DFT results

With PET-OMat-S (machine-learned potential), we obtain for Co₅Cu₄ [I4/mmm] a GH of 70.85 GPa, a polycrystalline Young's modulus (Hill) of 187.2 GPa, an elastic stiffness c11 of 302.2 GPa, an elastic stiffness c12 of 75.42 GPa, an elastic stiffness c13 of 146.5 GPa and an elastic stiffness c33 of 228.0 GPa. Calculations on CN [Pnnm] with MACE-MPA-0 (machine-learned potential) yield a GH of 238.3 GPa, a polycrystalline Young's modulus (Hill) of 558.1 GPa, a ν_VRH of 0.171, a vL (polycrystal) of 13.22 km s⁻¹, a shear sound speed (polycrystalline) of 8.326 km s⁻¹ and a Debye temperature ΘD from the average sound velocity of 1478 K. With MACE-MPA-0 (machine-learned potential), we obtain for Ir₈Ga [I4/mmm] a GH of 157.2 GPa, a polycrystalline Young's modulus (Hill) of 412.7 GPa, an elastic stiffness c11 of 578.5 GPa, an elastic stiffness c12 of 233.2 GPa, an elastic stiffness c13 of 283.7 GPa and an elastic stiffness c33 of 556.0 GPa. Calculations on FeCo4Sn [C2/m] with MACE-MPA-0 (machine-learned potential) yield a GH of 46.51 GPa, a polycrystalline Young's modulus (Hill) of 126.8 GPa, a ν_VRH of 0.363, a vL (polycrystal) of 4.910 km s⁻¹, a shear sound speed (polycrystalline) of 2.276 km s⁻¹ and a Debye temperature ΘD from the average sound velocity of 327.6 K. Calculations on Sr₃PbH₂ [Cmcm] (fixed Ca₃PbH₂ cell) with DFT (PBEsol) yield a GH of 20.31 GPa, a polycrystalline Young's modulus (Hill) of 54.58 GPa, a ν_VRH of 0.344, a vL (polycrystal) of 3.758 km s⁻¹, a shear sound speed (polycrystalline) of 1.833 km s⁻¹ and a Debye temperature ΘD from the average sound velocity of 220.1 K. Calculations on La₄Zn₄InGa₃ [Pm] with PET-OMat-S (machine-learned potential) yield a GH of 33.33 GPa, a polycrystalline Young's modulus (Hill) of 82.11 GPa, a ν_VRH of 0.232, a vL (polycrystal) of 3.780 km s⁻¹, a shear sound speed (polycrystalline) of 2.233 km s⁻¹ and a Debye temperature ΘD from the average sound velocity of 256.7 K. With PET-OMat-S (machine-learned potential), we obtain for MnCu₄Hg₅ [P4/mmm] a GH of 20.20 GPa, a polycrystalline Young's modulus (Hill) of 56.20 GPa, an elastic stiffness c11 of 95.44 GPa, an elastic stiffness c12 of 80.04 GPa, an elastic stiffness c13 of 81.52 GPa and an elastic stiffness c33 of 97.06 GPa. Calculations on Sr₂ZnO₂I₂ [C2/m] with DFT-LDA yield a GH of 22.85 GPa, a polycrystalline Young's modulus (Hill) of 58.89 GPa, a ν_VRH of 0.289, a vL (polycrystal) of 3.755 km s⁻¹ and a shear sound speed (polycrystalline) of 2.046 km s⁻¹. With PET-OMat-S (machine-learned potential), we obtain for CoCu₃Al₃ [R3m] a GH of 46.35 GPa, a polycrystalline Young's modulus (Hill) of 123.2 GPa, an elastic stiffness c11 of 183.8 GPa, an elastic stiffness c12 of 97.59 GPa, an elastic stiffness c13 of 66.52 GPa and an elastic stiffness c33 of 256.0 GPa. With PET-MAD-S 1.6 (machine-learned potential), we obtain for CuSn2 [Fm-3m] a GH of 7.02 GPa, a polycrystalline Young's modulus (Hill) of 20.38 GPa, an elastic stiffness c11 of 111.0 GPa, an elastic stiffness c12 of 49.41 GPa, an elastic stiffness c44 of 0.77 GPa and a ν_VRH of 0.451. Calculations on Be2Cd3Se4Te [Imm2] with MACE-MPA-0 (machine-learned potential) yield a GH of 19.74 GPa, a polycrystalline Young's modulus (Hill) of 52.57 GPa, a ν_VRH of 0.332, a vL (polycrystal) of 3.880 km s⁻¹, a shear sound speed (polycrystalline) of 1.947 km s⁻¹ and a Debye temperature ΘD from the average sound velocity of 221.0 K. With PET-OMat-S (machine-learned potential), we obtain for Sr₂Cu₂Cr₂TeS₅ [Pm] a GH of 29.53 GPa, a polycrystalline Young's modulus (Hill) of 75.43 GPa, a ν_VRH of 0.277, a vL (polycrystal) of 4.553 km s⁻¹, a shear sound speed (polycrystalline) of 2.527 km s⁻¹ and a Debye temperature ΘD from the average sound velocity of 304.8 K. Calculations on WTi₂Si₂C₅ [R3m] with PET-OMAD-S (machine-learned potential) yield a GH of 65.42 GPa, a polycrystalline Young's modulus (Hill) of 176.3 GPa, an elastic stiffness c11 of 313.8 GPa, an elastic stiffness c12 of 123.5 GPa, an elastic stiffness c13 of 125.8 GPa and an elastic stiffness c33 of 364.9 GPa. Calculations on CsKNa₂Cd₄P₄ [I4mm] with PET-OMAD-S (machine-learned potential) yield a GH of 12.79 GPa, a polycrystalline Young's modulus (Hill) of 31.91 GPa, an elastic stiffness c11 of 57.21 GPa, an elastic stiffness c12 of 25.69 GPa, an elastic stiffness c13 of 12.54 GPa and an elastic stiffness c33 of 16.90 GPa. Calculations on CoPtPd₂ [I-4m2] with PET-OMat-S (machine-learned potential) yield a GH of 66.31 GPa, a polycrystalline Young's modulus (Hill) of 176.1 GPa, an elastic stiffness c11 of 218.8 GPa, an elastic stiffness c12 of 146.1 GPa, an elastic stiffness c13 of 143.4 GPa and an elastic stiffness c33 of 232.0 GPa. With SevenNet-l3i5 (machine-learned potential), we obtain for MnNi3Al2 [P4/mmm] a GH of 28.29 GPa, a polycrystalline Young's modulus (Hill) of 78.84 GPa, an elastic stiffness c11 of 146.4 GPa, an elastic stiffness c12 of 144.1 GPa, an elastic stiffness c13 of 104.2 GPa and an elastic stiffness c33 of 132.5 GPa. Calculations on La₄Pb₃ [R-3] with PET-MAD-S 1.6 (machine-learned potential) yield a GH of 19.51 GPa, a polycrystalline Young's modulus (Hill) of 51.28 GPa, an elastic stiffness c11 of 67.96 GPa, an elastic stiffness c12 of 34.25 GPa, an elastic stiffness c13 of 34.65 GPa and an elastic stiffness c33 of 70.83 GPa. Calculations on SrAsP₂ [P-1] with DFT (PBEsol) yield a GH of 27.19 GPa, a polycrystalline Young's modulus (Hill) of 68.90 GPa, a ν_VRH of 0.267, a vL (polycrystal) of 4.572 km s⁻¹ and a shear sound speed (polycrystalline) of 2.578 km s⁻¹. With PET-MAD-S 1.6 (machine-learned potential), we obtain for Zr₂Au₄Mg₃ [P-3m1] a GH of 22.46 GPa, a polycrystalline Young's modulus (Hill) of 62.05 GPa, a ν_VRH of 0.382, a vL (polycrystal) of 3.425 km s⁻¹, a shear sound speed (polycrystalline) of 1.499 km s⁻¹ and a Debye temperature ΘD from the average sound velocity of 188.0 K. Calculations on C₂₆H₈Cl₂F₁₄N₂O₄ [P-1] with rVV10 yield a GH of 4.18 GPa, a polycrystalline Young's modulus (Hill) of 11.39 GPa and a ν_VRH of 0.362. With DFT (PBEsol), we obtain for Cs₂PdTeO₆ [P-3m1] a GH of 13.44 GPa, a polycrystalline Young's modulus (Hill) of 35.72 GPa, an elastic stiffness c11 of 40.55 GPa, an elastic stiffness c12 of 17.90 GPa and an elastic stiffness c13 of 7.50 GPa. Calculations on tetragonal HgO with rev-vdW-DF2 yield a GH of 13.28 GPa, a polycrystalline Young's modulus (Hill) of 38.46 GPa and a ν_VRH of 0.448. Calculations on HgAsP [P3m1] with PET-OMat-S (machine-learned potential) (remark: doubtful: it relaxed to a cell whose proportions differ from the given one's by over 8%) yield a GH of 8.92 GPa, a polycrystalline Young's modulus (Hill) of 22.16 GPa, an elastic stiffness c11 of 73.70 GPa, an elastic stiffness c12 of 13.87 GPa, an elastic stiffness c13 of -0.09 GPa and an elastic stiffness c33 of 10.09 GPa. Calculations on ordered Cd₀.₂₅Hg₀.₇₅Se [R3m] with vdW-DF2 yield a GH of 10.21 GPa, a polycrystalline Young's modulus (Hill) of 27.87 GPa, an elastic stiffness c11 of 51.83 GPa, an elastic stiffness c12 of 27.32 GPa, an elastic stiffness c13 of 23.70 GPa and an elastic stiffness c33 of 55.05 GPa. Calculations on Sn₃Ga [Pm-3m] with MACE-MPA-0 (machine-learned potential) yield a GH of 8.34 GPa, a polycrystalline Young's modulus (Hill) of 23.82 GPa, an elastic stiffness c11 of 58.66 GPa, an elastic stiffness c12 of 53.04 GPa, an elastic stiffness c44 of 16.61 GPa and a ν_VRH of 0.428. Calculations on Rb₂LiCrH₆ [P-3m1] with DFT (PBEsol) yield a GH of 9.98 GPa, a polycrystalline Young's modulus (Hill) of 25.06 GPa, an elastic stiffness c11 of 37.12 GPa, an elastic stiffness c12 of 11.75 GPa, an elastic stiffness c13 of -0.95 GPa and an elastic stiffness c33 of 60.64 GPa. Calculations on IrCuO₄ [Cmmm] with MACE-MPA-0 (machine-learned potential) yield a GH of 40.90 GPa, a polycrystalline Young's modulus (Hill) of 112.1 GPa, a ν_VRH of 0.371, a vL (polycrystal) of 4.946 km s⁻¹, a shear sound speed (polycrystalline) of 2.242 km s⁻¹ and a Debye temperature ΘD from the average sound velocity of 339.7 K. Calculations on NaNiTl₂F₆ [I4/mmm] with SevenNet-0 (machine-learned potential) (remark: doubtful) yield a GH of 14.89 GPa, a polycrystalline Young's modulus (Hill) of 40.94 GPa, a ν_VRH of 0.375, a vL (polycrystal) of 3.292 km s⁻¹, a shear sound speed (polycrystalline) of 1.473 km s⁻¹ and a Debye temperature ΘD from the average sound velocity of 202.3 K. With PET-OMAD-S (machine-learned potential), we obtain for In8Ga3 [C2/m] (remark: doubtful: it relaxed to a cell whose proportions differ from the given one's by over 8%) a GH of 5.59 GPa, a polycrystalline Young's modulus (Hill) of 16.08 GPa, a ν_VRH of 0.439, a vL (polycrystal) of 2.668 km s⁻¹, a shear sound speed (polycrystalline) of 0.880 km s⁻¹ and a Debye temperature ΘD from the average sound velocity of 104.0 K. With SevenNet-0 (machine-learned potential), we obtain for W2Ru3IrCo2 [Pmm2] a GH of 55.09 GPa, a polycrystalline Young's modulus (Hill) of 154.8 GPa, a ν_VRH of 0.405, a vL (polycrystal) of 4.838 km s⁻¹, a shear sound speed (polycrystalline) of 1.932 km s⁻¹ and a Debye temperature ΘD from the average sound velocity of 271.7 K. With MACE-MPA-0 (machine-learned potential), we obtain for FeRuCo16 [C2/m] a GH of 94.20 GPa, a polycrystalline Young's modulus (Hill) of 242.3 GPa, a ν_VRH of 0.286, a vL (polycrystal) of 5.891 km s⁻¹, a shear sound speed (polycrystalline) of 3.223 km s⁻¹ and a Debye temperature ΘD from the average sound velocity of 478.4 K. With SevenNet-0 (machine-learned potential), we obtain for Mn3ZnGe2 [P6/mmm] a GH of 33.25 GPa, a polycrystalline Young's modulus (Hill) of 86.35 GPa, an elastic stiffness c11 of 76.07 GPa, an elastic stiffness c12 of 43.15 GPa, an elastic stiffness c13 of 65.38 GPa and an elastic stiffness c33 of 249.8 GPa.